Simulation summary

| Formula | Symmetry | Theory | Result | experiment |
|---|---|---|---|---|
| Na3NiAsO7C | P21/m, No. 11 | DFT-HSE06 | maximum absolute site-projected moment within Ni spheres 1.72 μB | - |
| TiGeAs | P4/nmm, No. 129 | DFT-r2SCAN | nearest-neighbour spacing d(Ge–Ge) 2.51 Å; first-neighbor distance r(Ti–As) 2.67 Å | - |
| GaMg2CuSe4 | I-42m, No. 121 | DFT-r2SCAN | number of electrons in occupied 3d states per Cu atom 9.8; DOS-weighted average of E − E_VBM over occupied Cu 3d states -1.05 eV; number of electrons in occupied 4s states per Ga atom 1.0; DOS-weighted average of E − E_VBM over occupied Ga 4s states -7.65 eV; number of electrons in occupied 4p states per Ga atom 1.7; number of electrons in occupied 4p states per Se atom 5.0 | - |
| SnAu2ZnTe4 | I-42m, No. 121 | r2SCAN+rVV10 | D(EF) with spin-orbit interaction 0.11 per eV per atom | - |
| SrPd11Si | C2/m | DFT-r2SCAN | plasma energy ħω_p 3.11 eV; root mean square (RMS) electron velocity on the Fermi surface 2.60 ×10⁵ m/s; product of resistivity and mean free path 15.4 ×10⁻¹⁶ Ω m²; minimum unscreened plasma frequency 2.59 eV; largest principal value of ωp 3.41 eV; product of bulk resistivity and mean free path (ρ0λ) along the optimal axis 13.5 ×10⁻¹⁶ Ω m² | - |
| TaMnMg2O6 | P21/m, No. 11 | DFT-HSE06 | maximum absolute site-projected moment within Mn spheres 3.35 μB | - |
| Fe2HPO3F2 | Pnma, No. 62 | r2SCAN+U | magnetic moment 0.00 μB/atom | - |
| MnNa2Ge2Se6 | I4/mcm, No. 140 | r2SCAN+rVV10 | modulus of rigidity (G) 11.4 GPa; Young's modulus of elasticity 29.1 GPa; Poisson ratio (ν) 0.27; crystal density 4.20 g/cm^3; bulk modulus (K) 20.6 GPa; universal elastic anisotropy (AU) 1.9 | MnNa2Ge2Se6 (tetragonal): density 4.15 g/cm³ (153 K, calculated from X-ray cell) |
| Cu4Sc3Ge4 | Immm, No. 71 | DFT-r2SCAN | electric field gradient (EFG) Vzz at copper nuclei -1.53 ×10²¹ V/m²; η of the EFG at Cu 0.70; modulus of the copper nuclear quadrupole coupling e²Qq/h 8.12 MHz; highest NQR transition frequency for Cu 4.38 MHz | - |
| La2Ir3PdGe4 | P-4m2 | DFT-r2SCAN | mean Bader charge on lanthanum atoms 1.63 e; mean Bader charge on iridium atoms -1.19 e; mean Bader charge on palladium atoms -0.48 e; mean Bader charge on germanium atoms 0.20 e | - |
| Ru6ScY5 | Immm, No. 71 | DFT-r2SCAN | free-carrier plasma energy without interband screening 6.18 eV; unscreened plasma energy (minimum over polarisation directions) 5.88 eV; lowest plasmon frequency 11.68 eV; fraction of incident sunlight absorbed by an opaque specimen 40 %; visible light transmission (VLT) through a 10 nm film 38 %; hyperbolic bandwidth 0.00 eV | - |
| Y2Te3 (diyttrium tritelluride) | C2/c, No. 15 | r2SCAN + spin-orbit coupling | VB spin splitting 0.00 meV; valence-band spin-splitting coefficient α 0.00 eV Å; CB spin splitting 0.00 meV; k-linear conduction-band spin-splitting coefficient 0.00 eV Å | - |